Calculated properties

r2SCAN run on SrAu5 in P6/mmm, (10-10)-oriented surface, terminated by SrAu over Au finished: work function = 3.4 eV
r2SCAN with HSE06 band edges run on LiGeBO4 in I-4, N on O's site, in the growth that favours it most finished: defect formation energy with EF halfway between the VBM and CBM = 2.92 eV
r2SCAN run on Co3Pt5 in P4/mmm, (100)-oriented surface, terminated by half a layer of Co2Pt2 over CoPt3 finished: work function = 5.0 eV
HSE06 run on ordered Mg0.5Cd0.5Te in Cm, H_i finished: (+/-) charge transition level above the VBM = 1.30 eV, (+/-) charge transition level below the CBM = 1.09 eV
r2SCAN run on Cu5O2(PO4)2 in P-1, (001)-oriented surface, terminated by 2 O over Cu, from the bulk band edges finished: VBM depth below vacuum = 6.8 eV
r2SCAN run on LaBN2 in P-1, (010)-oriented surface, terminated by N over B finished: position of filled surface states above the valence band edge = 0.87 eV, onset of empty surface states below the bulk CB edge = 0.18 eV, half the trace of the surface stress tensor (tensile positive) = -0.8 N/m
r2SCAN run on Ta3GeN in Cmcm, (100)-oriented surface, terminated by Ta3GeN over Ta3GeN finished: half the trace of the surface stress tensor (tensile positive) = 1.4 N/m
r2SCAN run on YGe2 in Cmcm, (110)-oriented surface, terminated by Ge over Ge and Y finished: surface energy = 1.1 J/m2